Simulation summary

Formula & Method & Change in zero-point energy upon adsorption [eV] & q_Bader(ads) [e] & ΔΦ_ads at an area of 1.01 nm² per adsorbate [eV] & Upper end of the adsorbate's harmonic vibrational spectrum [cm^-1] \\
\hline
cyclo-CH₂CH₂CH₂CH₂CH₂CH₂/RuAl(110) (Al/Ru termination) & rev-vdW-DF2 & -0.06 & 0.00 & -0.68 & 2978 \\